Y₂NS (No. 160) | r²SCAN | λ at the reflectance dip: 440 nm | reflectivity at the dip wavelength: 16 %
Mn₂YGeN (No. 63) | r²SCAN | Mn–N nearest-neighbor distance: 1.87 angstrom | Mn–Ge nearest-neighbor distance: 2.48 angstrom | Y–N nearest-neighbor distance: 2.61 angstrom